DFT results

compound	symmetry	case	theory	remark	result
GaCuSrSi2	I-4m2	-	HSE	-	density of electronic states g(E) within roughly 0.2 eV on either side of the Fermi level 0.146 states/eV per atom
Zr2RuGe2	P4/mbm	(100) surface, 12.9 Å film	r²SCAN	-	density of electronic states g(E) within roughly 0.2 eV on either side of the Fermi level 0.597 states/eV per atom
FeCo2Pt	I-4m2	(100) surface, 3.6 Å film	GGA-PBEsol	-	density of electronic states g(E) within roughly 0.2 eV on either side of the Fermi level 1.179 states/eV per atom; spin polarisation of the electronic states near the Fermi level -65.12 %; max. atomic spin moment m_s 3.041 μB
Ga2PdCaGe	I4mm	-	HSE	-	density of electronic states g(E) within roughly 0.2 eV on either side of the Fermi level 0.251 states/eV per atom
PtNiGa	C2/m	(110) surface, 10.2 Å film	optPBE-vdW	-	density of electronic states g(E) within roughly 0.2 eV on either side of the Fermi level 0.592 states/eV per atom
TiSe2	R-3m	sheet, 1 layer	r²SCAN+D3(BJ)	-	density of electronic states g(E) within roughly 0.2 eV on either side of the Fermi level 0.272 states/eV per atom
Pd8CuSi2	Immm	(001) surface, 11.4 Å film	GGA-PBEsol	-	density of electronic states g(E) within roughly 0.2 eV on either side of the Fermi level 0.494 states/eV per atom
Hf2CrN3	Immm	-	N12	-	density of electronic states g(E) within roughly 0.2 eV on either side of the Fermi level 0.349 states/eV per atom; spin polarisation of the electronic states near the Fermi level -27.47 %; max. atomic spin moment m_s 2.164 μB
(100) NiCo2VSi5 surface	Imm2	5.6 Å thick film	DFT-LDA	-	density of electronic states g(E) within roughly 0.2 eV on either side of the Fermi level 0.563 states/eV per atom
(110) Co3Ir4Ru surface	P4/mmm	9.3 Å thick film	N12	-	density of electronic states g(E) within roughly 0.2 eV on either side of the Fermi level 1.646 states/eV per atom; spin polarisation of the electronic states near the Fermi level -18.09 %; max. atomic spin moment m_s 1.400 μB
(110) MoW2Ge2Si4 surface	I4mm	9.1 Å thick film	r²SCAN+SOC	-	density of electronic states g(E) within roughly 0.2 eV on either side of the Fermi level 0.507 states/eV per atom
(010) TiZrHf2N2 surface	Amm2	3.7 Å thick film	GGA-PBEsol	-	density of electronic states g(E) within roughly 0.2 eV on either side of the Fermi level 0.892 states/eV per atom
Cu2Ni3Co	P4mm	-	r²SCAN	-	density of electronic states g(E) within roughly 0.2 eV on either side of the Fermi level 0.941 states/eV per atom; spin polarisation of the electronic states near the Fermi level -70.47 %; max. atomic spin moment m_s 1.980 μB
(100) NbHfLaN3 surface	P21/m	16.7 Å thick film	HSE03	-	density of electronic states g(E) within roughly 0.2 eV on either side of the Fermi level 0.314 states/eV per atom
(100) NiRuLaAs2 surface	P4/nmm	6.4 Å thick film	GGA-PBEsol	-	density of electronic states g(E) within roughly 0.2 eV on either side of the Fermi level 0.788 states/eV per atom
(010) Ga3Co4Hf2 surface	C2/m	8.6 Å thick film	r²SCAN	-	density of electronic states g(E) within roughly 0.2 eV on either side of the Fermi level 0.384 states/eV per atom; spin polarisation of the electronic states near the Fermi level 21.38 %; max. atomic spin moment m_s 1.408 μB
Sn4PSe3	I4/mmm	-	r²SCAN	-	density of electronic states g(E) within roughly 0.2 eV on either side of the Fermi level 0.368 states/eV per atom
Nb7Mo	I4/mmm	(100) surface, 9.2 Å film	GGA-PBEsol	-	density of electronic states g(E) within roughly 0.2 eV on either side of the Fermi level 1.151 states/eV per atom
SnWS4	Cm	2D form, 3 monolayers	rVV10	-	density of electronic states g(E) within roughly 0.2 eV on either side of the Fermi level 0.344 states/eV per atom
(100) Rh2Mo surface	Pnma	4.7 Å thick film	HSE	-	density of electronic states g(E) within roughly 0.2 eV on either side of the Fermi level 0.591 states/eV per atom
InSn5	Cmmm	(010) surface, 7.2 Å film	BEEF-vdW	doubtful	density of electronic states g(E) within roughly 0.2 eV on either side of the Fermi level 0.831 states/eV per atom
(110) Al5Ir4Nb surface	P4/mmm	4.2 Å thick film	HSE	-	density of electronic states g(E) within roughly 0.2 eV on either side of the Fermi level 0.321 states/eV per atom
Zr2S	P-3m1	(11-20) surface, 7.0 Å film	HSE	-	density of electronic states g(E) within roughly 0.2 eV on either side of the Fermi level 0.571 states/eV per atom
(11-20) Cu3Pt3Co surface	R3m	6.6 Å thick film	DFT-LDA	-	density of electronic states g(E) within roughly 0.2 eV on either side of the Fermi level 1.189 states/eV per atom; spin polarisation of the electronic states near the Fermi level -21.46 %; max. atomic spin moment m_s 1.760 μB